{"formula": "α-elemental tantalum(110)", "case": "21.1 Å thick", "xc": "DFT-PBEsol", "remark": "doubtful: it includes the strain energy of another functional's geometry", "surface energy [J/m2]": 2.55, "observed": "Ta (bcc, Im-3m): mean surface energy 2.8 J/m²"}
{"formula": "Nb3TaAsP3(010)", "sg": "Cm, No. 8", "case": "5.0 Å thick", "xc": "PET-OMat-S (machine-learned potential)", "surface energy [J/m2]": 2.41}
{"formula": "rock-salt gadolinium(III) nitride(001)", "case": "19.9 Å thick", "xc": "DFT-PBE", "surface energy [J/m2]": 0.86}
{"formula": "zinc-blende AlP", "sg": "F-43m", "case": "(110) surface, 3.9 Å film", "xc": "DFT (LDA)", "remark": "doubtful: it includes the strain energy of another functional's geometry", "surface energy [J/m2]": 0.89}
{"formula": "Si2CGe(11-20)", "sg": "P3m1, No. 156", "case": "5.1 Å thick", "xc": "DFT (LDA)", "surface energy [J/m2]": 0.82}
{"formula": "cubic zirconium(IV) carbide(110)", "case": "11.6 Å thick", "xc": "PET-MAD-S 1.6 (machine-learned potential)", "surface energy [J/m2]": 3.48, "observed": "ZrC (Fm-3m): mean surface energy 0.9 J/m²"}
{"formula": "rock-salt tantalum(IV) carbide(110)", "case": "4.8 Å thick", "xc": "DFT (LDA)", "remark": "doubtful: it includes the strain energy of another functional's geometry", "surface energy [J/m2]": 3.94, "observed": "TaC (phase not stated): mean surface energy 1.29 J/m² (1373 K)"}
{"formula": "TiHfSr2O6(100)", "sg": "I4/m, No. 87", "case": "5.6 Å thick", "xc": "PET-OMAD-S+D3(BJ) (machine-learned potential)", "surface energy [J/m2]": 1.48}
{"formula": "NiRuGe2(100)", "sg": "P21, No. 4", "case": "4.8 Å thick", "xc": "MACE-MPA-0 (machine-learned potential)", "surface energy [J/m2]": 1.21}
{"formula": "hcp elemental cadmium(10-10)", "sg": "P63/mmc, No. 194", "case": "15.2 Å thick", "xc": "CHGNet 0.3.0 (machine-learned potential)", "surface energy [J/m2]": 0.20, "observed": "Cd (phase not stated): mean surface energy 0.675 J/m² (563 to 573 K)"}
{"formula": "layered hexagonal AlN", "sg": "P63/mmc", "case": "(0001) surface, 10.5 Å film", "xc": "SCAN", "remark": "doubtful: it includes the strain energy of another functional's geometry", "surface energy [J/m2]": 0.99}
{"formula": "NiTiGe(010)", "sg": "Pnma, No. 62", "case": "7.4 Å thick", "xc": "WC", "remark": "doubtful: it includes the strain energy of another functional's geometry", "surface energy [J/m2]": 2.43}
{"formula": "wurtzite mercury(II) telluride(10-10)", "case": "12.0 Å thick", "xc": "r²SCAN+D4", "remark": "doubtful: it includes the strain energy of another functional's geometry", "surface energy [J/m2]": 0.20}
{"formula": "IrCoNiSi6", "sg": "P3m1", "case": "(11-20) surface, 3.9 Å film", "xc": "PET-OMat-S (machine-learned potential)", "surface energy [J/m2]": 1.34}
{"formula": "NiAs-type SnAu(10-10)", "case": "7.6 Å thick", "xc": "DFT-PBE", "surface energy [J/m2]": 0.53}
{"formula": "GeSiO4(001)", "sg": "P21/c, No. 14", "case": "9.3 Å thick", "xc": "MACE-MPA-0+D3(BJ) (machine-learned potential)", "surface energy [J/m2]": 2.01}
{"formula": "D1a Ni4Mo(001)", "case": "7.0 Å thick", "xc": "MACE-MPA-0 (machine-learned potential)", "surface energy [J/m2]": 2.80}
{"formula": "TiZrSi2(100)", "sg": "Pmn21, No. 31", "case": "5.5 Å thick", "xc": "MACE-MPA-0 (machine-learned potential)", "surface energy [J/m2]": 1.88}
{"formula": "L11 CuNi(11-20)", "case": "3.7 Å thick", "xc": "DFT-PBEsol", "surface energy [J/m2]": 2.34}
{"formula": "Zn4CdTe5(11-20)", "sg": "R3m, No. 160", "case": "4.3 Å thick", "xc": "DFT-PBEsol", "surface energy [J/m2]": 0.26}
{"formula": "ZrTiVN3", "sg": "P3m1", "case": "(11-20) surface, 4.6 Å film", "xc": "MACE-MPA-0 (machine-learned potential)", "surface energy [J/m2]": 2.21}
{"formula": "Nb2Zr(010)", "sg": "Fmmm, No. 69", "case": "19.7 Å thick", "xc": "DFT-PBEsol", "remark": "doubtful: it includes the strain energy of another functional's geometry", "surface energy [J/m2]": 1.92}
{"formula": "SrInAl2Sb", "sg": "P3m1", "case": "(11-20) surface, 4.5 Å film", "xc": "DFT (LDA)", "remark": "doubtful: it includes the strain energy of another functional's geometry", "surface energy [J/m2]": 0.62}
{"formula": "Ga2Al2GeO8", "sg": "C2/m", "case": "(001) surface, 22.9 Å film", "xc": "DFT-PBEsol", "surface energy [J/m2]": 1.55}